Computed values

monoclinic CrFeO12V4 (C2)
functional: r2SCAN+U
occupation n_3d per Fe atom: 5.6
Fe 3d-band center vs. VBM (occupied states): -6.87 eV
occupation n_3d per Cr atom: 4.0
Cr 3d-band center vs. VBM (occupied states): -2.81 eV
occupation n_3d per V atom: 2.9
V 3d-band center vs. VBM (occupied states): -4.27 eV

Cs2Cd2Te2Se (C2/m)
functional: r2SCAN+rVV10
occupation n_5p per Cs atom: 6.0
Cs 5p-band center vs. VBM (occupied states): -8.26 eV
occupation n_4d per Cd atom: 10
Cd 4d-band center vs. VBM (occupied states): -8.26 eV
occupation n_5s per Te atom: 1.9
Te 5s-band center vs. VBM (occupied states): -10.42 eV

tetragonal PRh5Zr (P4/mmm)
functional: r²SCAN
occupation n_4d per Zr atom: 2.9
Zr 4d-band center vs. EF (occupied states): -2.73 eV
occupation n_4d per Rh atom: 8.2
Rh 4d-band center vs. EF (occupied states): -2.62 eV
occupation n_3p per P atom: 3.4
P 3p-band center vs. EF (occupied states): -5.36 eV

tetragonal Ca2GaIn9 (P4/mmm)
functional: r²SCAN
occupation n_5s per In atom: 1.3
In 5s-band center vs. EF (occupied states): -4.92 eV
occupation n_5p per In atom: 2.0
In 5p-band center vs. EF (occupied states): -3.06 eV
occupation n_4s per Ga atom: 1.5
Ga 4s-band center vs. EF (occupied states): -4.72 eV

La3PdCu3 (Imm2)
functional: r²SCAN
occupation n_3d per Cu atom: 9.7
Cu 3d-band center vs. EF (occupied states): -3.11 eV

Mn5Al2SiB2 (P4/mbm)
functional: r²SCAN
occupation n_3d per Mn atom: 6.0
Mn 3d-band center vs. EF (occupied states): -2.54 eV
occupation n_3p per Al atom: 2.2
Al 3p-band center vs. EF (occupied states): -4.79 eV
occupation n_3p per Si atom: 2.9
Si 3p-band center vs. EF (occupied states): -4.76 eV

hexagonal Mo3S6Te2W (P-6m2)
functional: r2SCAN+rVV10
occupation n_5d per W atom: 4.9
occupation n_4d per Mo atom: 5.2
Mo 4d-band center vs. EF (occupied states): -3.80 eV
occupation n_5s per Te atom: 1.8
Te 5s-band center vs. EF (occupied states): -11.72 eV
occupation n_5p per Te atom: 4.0

orthorhombic Ca2FeN2Ni (Pmmm)
functional: r²SCAN
occupation n_3d per Ni atom: 8.7
Ni 3d-band center vs. EF (occupied states): -2.36 eV
occupation n_3d per Fe atom: 6.6
Fe 3d-band center vs. EF (occupied states): -2.49 eV
occupation n_2p per N atom: 4.6
N 2p-band center vs. EF (occupied states): -4.05 eV

monoclinic C8H14N4O4S2Zn (C2/c)
functional: r2SCAN+rVV10
occupation n_3d per Zn atom: 10
Zn 3d-band center vs. VBM (occupied states): -5.02 eV
occupation n_2p per C atom: 2.4
C 2p-band center vs. VBM (occupied states): -5.49 eV
occupation n_2p per O atom: 4.8
O 2p-band center vs. VBM (occupied states): -3.36 eV

monoclinic InSiSr (C2/m)
functional: r²SCAN
occupation n_5s per In atom: 1.2
In 5s-band center vs. EF (occupied states): -6.06 eV
occupation n_5p per In atom: 2.4
In 5p-band center vs. EF (occupied states): -2.68 eV
occupation n_3p per Si atom: 3.3
Si 3p-band center vs. EF (occupied states): -3.28 eV

tetragonal As2NiPdSr (I4/mmm)
functional: r²SCAN
occupation n_4p per As atom: 3.9
As 4p-band center vs. EF (occupied states): -3.58 eV

tetragonal HfMgZr (P4/nmm)
functional: r²SCAN
occupation n_5d per Hf atom: 3.0
Hf 5d-band center vs. EF (occupied states): -1.53 eV
occupation n_4d per Zr atom: 3.3
Zr 4d-band center vs. EF (occupied states): -1.37 eV

orthorhombic Ga6LaMg (Pmm2)
functional: r²SCAN
occupation n_4p per Ga atom: 2.0
Ga 4p-band center vs. EF (occupied states): -3.56 eV

tetragonal InTi2Zn (I4/mmm)
functional: r²SCAN
occupation n_3d per Ti atom: 3.0
Ti 3d-band center vs. EF (occupied states): -1.55 eV
occupation n_3d per Zn atom: 9.9
Zn 3d-band center vs. EF (occupied states): -7.32 eV
occupation n_5s per In atom: 1.3
In 5s-band center vs. EF (occupied states): -6.38 eV

BaLaAu2Sn2 (P-3m1)
functional: r²SCAN
occupation n_5p per Ba atom: 6.0
Ba 5p-band center vs. EF (occupied states): -13.78 eV
occupation n_5d per La atom: 2.1
La 5d-band center vs. EF (occupied states): -2.47 eV
occupation n_4f per La atom: 0.2
La 4f-band center vs. EF (occupied states): -1.72 eV

orthorhombic AgK2Se4Ta (Fddd)
functional: r2SCAN+rVV10
occupation n_3p per K atom: 6.0
K 3p-band center vs. VBM (occupied states): -13.57 eV
occupation n_4d per Ag atom: 9.8
Ag 4d-band center vs. VBM (occupied states): -3.66 eV
occupation n_5d per Ta atom: 3.8
occupation n_4p per Se atom: 4.7

monoclinic Li4O6 (Cc)
functional: r²SCAN
occupation n_2p per O atom: 4.4
O 2p-band center vs. EF (occupied states): -4.09 eV

tetragonal Fe2IrPd (P4/mmm)
functional: r²SCAN
occupation n_3d per Fe atom: 6.5
Fe 3d-band center vs. EF (occupied states): -3.73 eV
occupation n_5d per Ir atom: 8.1
Ir 5d-band center vs. EF (occupied states): -3.56 eV
occupation n_4d per Pd atom: 9.3
Pd 4d-band center vs. EF (occupied states): -3.50 eV

hexagonal AuCY2 (P63/mmc)
functional: r²SCAN
occupation n_4d per Y atom: 2.0
occupation n_5d per Au atom: 9.6
Au 5d-band center vs. EF (occupied states): -5.12 eV
occupation n_2p per C atom: 3.4
C 2p-band center vs. EF (occupied states): -1.89 eV

monoclinic Au2KNa3Sb2 (Pm)
functional: r2SCAN+rVV10
occupation n_3p per K atom: 6.0
K 3p-band center vs. VBM (occupied states): -14.34 eV
occupation n_5d per Au atom: 9.8
Au 5d-band center vs. VBM (occupied states): -3.91 eV
occupation n_5s per Sb atom: 1.7
Sb 5s-band center vs. VBM (occupied states): -8.66 eV

monoclinic C14H19BrO4 (P21)
functional: r2SCAN+rVV10
occupation n_4p per Br atom: 5.1
Br 4p-band center vs. VBM (occupied states): -1.89 eV

monoclinic Ba3OSSe (P21/m)
functional: r2SCAN+rVV10
occupation n_3p per S atom: 5.4
S 3p-band center vs. VBM (occupied states): -1.11 eV

monoclinic BeCsTe3V (P21/m)
functional: r2SCAN+rVV10
occupation n_5p per Cs atom: 6.0
Cs 5p-band center vs. VBM (occupied states): -9.29 eV
occupation n_3d per V atom: 3.8
V 3d-band center vs. VBM (occupied states): -1.44 eV
occupation n_5s per Te atom: 1.7
Te 5s-band center vs. VBM (occupied states): -11.10 eV

Cs2UO2Br4 (P21/c)
functional: r2SCAN+rVV10
occupation n_5p per Cs atom: 6.0
Cs 5p-band center vs. VBM (occupied states): -6.26 eV
occupation n_6d per U atom: 1.9
U 6d-band center vs. VBM (occupied states): -2.81 eV
occupation n_5f per U atom: 2.8
U 5f-band center vs. VBM (occupied states): -1.88 eV

orthorhombic GaNb2S4 (Imm2)
functional: r²SCAN
occupation n_4s per Ga atom: 1.8
Ga 4s-band center vs. EF (occupied states): -3.90 eV
occupation n_4p per Ga atom: 1.1
occupation n_4d per Nb atom: 4.1
occupation n_3p per S atom: 4.4
S 3p-band center vs. EF (occupied states): -3.51 eV

orthorhombic B4Co2Mo (Immm)
functional: r²SCAN
occupation n_4d per Mo atom: 5.1
Mo 4d-band center vs. EF (occupied states): -4.76 eV
occupation n_3d per Co atom: 7.8
Co 3d-band center vs. EF (occupied states): -2.55 eV
occupation n_2p per B atom: 2.5
B 2p-band center vs. EF (occupied states): -6.23 eV

monoclinic Cs3Np2PaSe6 (C2/m)
functional: r2SCAN+rVV10
occupation n_5f per Np atom: 4.1
Np 5f-band center vs. EF (occupied states): -1.74 eV
occupation n_4p per Se atom: 4.7
Se 4p-band center vs. EF (occupied states): -3.87 eV

hexagonal Hf6PSi2 (P-62m)
functional: r²SCAN
occupation n_5d per Hf atom: 3.2
Hf 5d-band center vs. EF (occupied states): -2.19 eV
occupation n_3p per Si atom: 3.0
Si 3p-band center vs. EF (occupied states): -3.13 eV
occupation n_3p per P atom: 3.6
P 3p-band center vs. EF (occupied states): -4.79 eV

monoclinic AsBiLa4Sb2 (P2/m)
functional: r2SCAN+rVV10
occupation n_5d per La atom: 1.9
occupation n_4f per La atom: 0.2
La 4f-band center vs. EF (occupied states): -1.17 eV
occupation n_6s per Bi atom: 1.6
Bi 6s-band center vs. EF (occupied states): -10.18 eV
occupation n_6p per Bi atom: 3.7

tetragonal PtRhVZn (P4mm)
functional: r²SCAN
occupation n_3d per Zn atom: 10
Zn 3d-band center vs. EF (occupied states): -7.38 eV

monoclinic K2S6SnY2 (C2/m)
functional: r2SCAN+rVV10
occupation n_3p per K atom: 6.0
K 3p-band center vs. VBM (occupied states): -12.71 eV
occupation n_4d per Y atom: 1.7
occupation n_5s per Sn atom: 1.1
Sn 5s-band center vs. VBM (occupied states): -7.25 eV
occupation n_5p per Sn atom: 1.9

tetragonal tristrontium silicate (Sr3SiO5) (I4/mcm)
functional: r²SCAN
occupation n_3p per Si atom: 0.9
Si 3p-band center vs. VBM (occupied states): -4.60 eV
occupation n_2p per O atom: 5.3
O 2p-band center vs. VBM (occupied states): -2.56 eV